{"formula": "monoclinic CuCdO2", "sg": "C2/m", "case": "temperature: 300", "xc": "r²SCAN+U", "four-phonon contribution to the total scattering rate of heat-carrying phonons at room temperature (BTE, r2SCAN+U) [%]": 8.0, "MFP above which phonons contribute half of κ_L at room temperature from the Boltzmann transport equation with r²SCAN+U [nm]": 33.0}